1. orthorhombic CrB(100) slab, film thickness 8.7 Å: HISS (remark: doubtful: it includes the strain energy of another functional's geometry) surface energy γ 4.55 J m-2
2. Au8Ag3Ga2 (space group Cmmm), neutral Au-on-Ag antisite (10-fold site), 26-atom cell: PBEsol near-Fermi-level density of states (DOS, window half-width ≈ 0.4 eV) 0.300 states/eV per atom
3. Sn2AgRh2, (100)-cut slab, thickness: approx. 11 Å, indexing: ordered cell, substitution: Ir for outermost Rh: PBEsol near-Fermi-level density of states (DOS, window half-width ≈ 0.2 eV) 0.556 states/eV per atom
4. MgAuSb (space group I-4m2), under -2% of biaxial strain in the (001) plane: PBEsol near-Fermi-level density of states (DOS, window half-width ≈ 0.4 eV) 0.179 states/eV per atom
5. Ta2CuO6(100) slab (space group P-1, no. 2), film thickness 10.9 Å: r2SCAN (remark: not the ground state) largest atomic spin magnetic moment 0.700 μ_B
6. InGaAlSb3 (space group P3m1), Pb substituting for In (site 1 of 2), 1 in 6: HSE06 computed largest spacing between adjacent energy levels near the Fermi level 0.298 eV, computed energy gap between occupied and unoccupied states 0.000 eV
7. NiCu3Se4 (space group P-43m, no. 215): AM05 cell volume per atom 19.4 Å³ per atom
8. SnCuAg2Se4(100) slab (space group I-4, no. 82), film thickness 14.7 Å: r²SCAN+D3(BJ) work function 5.25 eV
9. Sn2Ag (space group I4/mmm, no. 139), Ga_{Sn}, 1 out of 18: BEEF-vdW (remark: doubtful: it includes the strain energy of another functional's geometry) energy of substitution 0.10 eV
10. Mg4Zr4ZnCd (space group Cmmm): r2SCAN bulk modulus B 69 GPa
11. TeSe2 (space group R-3m), sheet, 5 layers: HISS ionization potential 5.94 eV
12. AlB2-type TiB2 (space group P6/mmm), Cl substituting for B, 1 in 16: LDA near-Fermi-level density of states (DOS, window half-width ≈ 0.4 eV) 0.356 states/eV per atom
13. AuCu5 (space group Cmmm), (010) surface, 11.0 Å film: HSE06 (remark: doubtful: it includes the strain energy of another functional's geometry) surface energy γ 1.43 J m-2
14. Ba3FeNb2O9 (space group P-3m1), Hf substituting for Nb, 1 in 6: r²SCAN+rVV10 near-Fermi-level density of states (DOS, window half-width ≈ 0.4 eV) 0.096 states/eV per atom, near-E_F spin polarization -99.98 %, total magnetic moment per cell 13 μ_B, largest atomic spin magnetic moment 3.766 μ_B
15. AlInPd2(110) slab (space group P4/mmm, no. 123), film thickness 13.0 Å: r2SCAN average nearest-neighbor distance ⟨d_NN⟩ 2.628 Å, separation of the film's two opposite outermost atomic planes 11.32 Å, minimum nearest-neighbour distance 2.523 Å
16. AlAg2Pd2(110) slab (space group I4/mmm, no. 139), film thickness 6.1 Å: PET-OMAD-S (machine-learned potential) surface energy γ 1.37 J m-2
17. MnBaP2Se8(11-20) slab (space group P-3, no. 147), film thickness 9.1 Å: r²SCAN+rVV10 ionization potential 5.50 eV
18. β-cristobalite SiO2 (space group I-42d), Bi substituting for Si, 25% Bi: WC total magnetic moment per cell 1 μ_B, largest atomic spin magnetic moment 0.204 μ_B
19. K4RbCsBr6 (space group C2/m, no. 12): r2SCAN computed VBM–CBM gap 4.94 eV
20. rock-salt SnSe (space group Fm-3m), Be substituting for Sn, 1 in 27: r2SCAN average of the 6 shortest interatomic distances from the doping site 2.826 Å
21. CuCaSb(11-20) slab (space group P63/mmc, no. 194), film thickness 8.8 Å: GAM surface energy γ 0.63 J m-2
22. AuRb3KBr2Cl (space group Pm, no. 6): r2SCAN ΔH_f -1.65 eV/atom
23. In2MgP2 (space group P63/mmc, no. 194): r2SCAN unit-cell edge length a 3.937 Å, unit cell dimension c 17.00 Å, mass per unit volume 4.595 g/cm³, average nearest-neighbor distance ⟨d_NN⟩ 2.637 Å, minimum nearest-neighbour distance 2.604 Å
24. NbSi(001) slab (space group P213, no. 198), film thickness 5.0 Å: r2SCAN surface energy γ 1.93 J m-2